First-principles data

## AsNbSb2Ta2 (Amm2)
HSE12s results
elastic Debye temperature: 358.4 K

## AgLiY2 (P4/mmm)
HSE06 results
elastic Debye temperature: 263.1 K